Calculated properties

Crystal	Symmetry	Functional	Remark	Energy of mixing from Fe3Ga2Si4 and Fe3Ga2Ge4 in the Cmcm structure [meV/atom]
Fe6Ga4Si5Ge3	Amm2	optPBE-vdW	doubtful: it includes the strain energy of another functional's geometry	15.40